First-principles data

Calculations on Co-doped Ru(0001) (one substitutional dopant, site 2.1 Å below the surface) with rev-vdW-DF2 (remark: its moment differs between functionals, so its structure may too) yield a change in the slab's magnetic moment of 0.9 μB.